r²SCAN run on Sc2ZnB6 (space group Pmma, no. 51) finished: mean atomic volume = 9.6 Å³/atom
HSE run on GaAl3O6 (space group Cm, no. 8) finished: mean atomic volume = 9.6 Å³/atom
r²SCAN run on SiB2S3 (space group R-3, no. 148) finished: mean atomic volume = 19.6 Å³/atom
r²SCAN run on Hf2O (space group P4_2/mnm, no. 136) finished: mean atomic volume = 15.4 Å³/atom
r²SCAN run on HfZrPt2Ge2 (space group P-4m2, no. 115) finished: mean atomic volume = 19.4 Å³/atom
r2SCAN+rVV10 run on Lu2AsTe (space group P6_3/mmc, no. 194) finished: mean atomic volume = 24.7 Å³/atom
r²SCAN run on La2GaN3 (space group Cmc21) finished: mean atomic volume = 16.6 Å³/atom
r²SCAN run on Mg3IrO6 (space group R-3, no. 148) finished: mean atomic volume = 10.8 Å³/atom
r²SCAN run on Ge3N4 (space group I-43d) finished: mean atomic volume = 11.3 Å³/atom
GGA-PBEsol run on Sc2ZrBC3 (space group P4/mmm, no. 123) finished: mean atomic volume = 11.9 Å³/atom
r²SCAN run on Tb2ScSe3 (space group P-3m1) finished: mean atomic volume = 22.8 Å³/atom
r2SCAN+rVV10 run on TlLaSe2 (space group R-3m) finished: mean atomic volume = 31.8 Å³/atom
HSE run on CsAl3GeSb2 (space group P4_2/mmc, no. 131) finished: mean atomic volume = 30.1 Å³/atom
r²SCAN run on NiZnAl4 (space group P4/mmm, no. 123), non-spin-polarized finished: mean atomic volume = 14.4 Å³/atom
r²SCAN run on Se2S (space group P2_1/c, no. 14) finished: mean atomic volume = 29.5 Å³/atom
r²SCAN run on NaTiPdAgBi2 (space group I2_12_12_1, no. 24) finished: mean atomic volume = 23.1 Å³/atom